Relaxed structures from a DFT study of the reaction RuF5* → RuF4* + F* on Ru/Si-terminated CsCl-type RuSi(110) precovered with 7.2 CH3 per nm²

They can include metastable forms and reference structures, such as a clean host or a free molecule. Learned potentials proposed many of the starting structures, and made any amorphous part.

A slab (C7H21Ru32Si32), relaxed in rev-vdW-DF2 with the first 32 atoms held:
92
Lattice="10.1525 0 0 -3.3842 9.5719 0 0 0 22.5" pbc="T T F"
Ru 0.846 1.196 6
Si 3.384 1.196 6
Ru 5.922 1.196 6
Si 8.46 1.196 6
Si 0 3.59 6
Ru 2.538 3.59 6
Si 5.076 3.59 6
Ru 7.614 3.59 6
Ru -0.846 5.982 6
Si 1.692 5.982 6
Ru 4.23 5.982 6
Si 6.768 5.982 6
Si -1.692 8.375 6
Ru 0.846 8.375 6
Si 3.384 8.375 6
Ru 5.922 8.375 6
Si 0 0 8.072
Ru 2.538 0 8.072
Si 5.076 0 8.072
Ru 7.614 0 8.072
Ru -0.846 2.393 8.072
Si 1.692 2.393 8.072
Ru 4.23 2.393 8.072
Si 6.768 2.393 8.072
Si -1.692 4.786 8.072
Ru 0.846 4.786 8.072
Si 3.384 4.786 8.072
Ru 5.922 4.786 8.072
Ru -2.538 7.179 8.072
Si 0 7.179 8.072
Ru 2.538 7.179 8.072
Si 5.076 7.179 8.072
Ru 5.891 1.184 10.029
Ru 2.539 3.589 10.009
Ru 7.656 3.613 10.026
Ru 0.844 1.141 10.069
Ru -0.826 5.995 10.082
Ru 4.221 6.037 10.056
Ru 0.843 8.373 10.107
Si 3.366 1.236 10.191
Si 8.44 1.217 10.168
Si 0.035 3.558 10.196
Si 5.057 3.581 10.183
Si 1.714 5.94 10.195
Si 6.761 5.977 10.152
Si -1.673 8.357 10.223
Si 3.374 8.376 10.208
Ru 5.933 8.367 10.204
Ru 7.508 0.128 12.104
Ru 4.151 2.436 12.125
Ru 9.224 2.398 12.132
Ru 0.913 4.732 12.116
Ru 5.93 4.745 12.055
Ru -2.474 7.051 12.144
Si 0.125 0.008 12.194
Ru 2.562 0.005 12.23
Si 5.093 0.062 12.184
Si 8.471 4.702 12.202
Si 0.008 7.163 12.188
Ru 2.533 7.175 12.219
Si 5.02 7.139 12.289
Si 6.67 2.424 12.812
Si 3.385 4.819 12.841
Si 1.665 2.404 12.876
C 9.225 0.505 13.798
H 8.174 0.104 13.991
C 6.077 6.949 13.993
H 9.176 1.59 14.091
H 7.177 7.237 14.086
H 6.017 5.94 14.419
C 2.413 7.514 14.393
C -0.719 9.258 14.402
H 9.819 0.046 14.606
H 1.974 8.488 14.645
C 6.547 2.474 14.74
C 3.661 4.691 14.75
H 5.587 7.641 14.695
H -0.241 8.308 14.672
C 1.405 2.528 14.789
H 3.419 7.479 14.83
H -1.732 9.249 14.828
H 3.231 0.499 14.875
H 1.801 6.732 14.86
H 0.876 3.462 15.034
H 4.135 3.741 15.03
H 5.592 2.029 15.063
H 6.588 3.511 15.109
H 4.281 5.511 15.126
H 0.822 1.69 15.186
H 7.356 1.906 15.224
H 2.368 2.521 15.314
H 2.692 4.76 15.262
